Mg2Ni2Al in Immm, #71 | PBEsol+DMFT | largest local d moment surviving at long times in the paramagnet 0.017 μ_B | instantaneous d-shell moment (maximum over sites) 0.894 μ_B | quasiparticle mass renormalization 1.123
Fe5Co2Ni5 in C2/m, #12 | PBEsol+DMFT | largest local d moment surviving at long times in the paramagnet 2.235 μ_B | instantaneous d-shell moment (maximum over sites) 2.585 μ_B
BaV3O8 in C2/m, #12, -1% biaxial strain in the (001) plane | PBEsol+DMFT | largest local d moment surviving at long times in the paramagnet 0.930 μ_B | instantaneous d-shell moment (maximum over sites) 1.530 μ_B
ReCo2Ge in Fm-3m, #225 | PBEsol+DMFT | largest local d moment surviving at long times in the paramagnet 0.469 μ_B | instantaneous d-shell moment (maximum over sites) 1.462 μ_B | quasiparticle mass renormalization 1.473
Co in Fm-3m, #225, -3% uniaxial strain along [001] | PBEsol+DMFT | largest local d moment surviving at long times in the paramagnet 0.657 μ_B | instantaneous d-shell moment (maximum over sites) 1.589 μ_B | quasiparticle mass renormalization 2.092
Fe3Sn in P63/mmc, #194, -0.5% biaxial strain in the (10-10) plane | PBEsol+DMFT | largest local d moment surviving at long times in the paramagnet 1.641 μ_B | instantaneous d-shell moment (maximum over sites) 2.246 μ_B | quasiparticle mass renormalization 4.251
Ni3AuN in Pm-3m, #221 | PBEsol+DMFT | largest local d moment surviving at long times in the paramagnet 0.279 μ_B | instantaneous d-shell moment (maximum over sites) 1.068 μ_B | quasiparticle mass renormalization 1.848
1T-TiTe2 in P-3m1, -3% biaxial strain in the (11-20) plane | PBEsol+DMFT | largest local d moment surviving at long times in the paramagnet 0.101 μ_B | instantaneous d-shell moment (maximum over sites) 1.557 μ_B | quasiparticle mass renormalization 1.151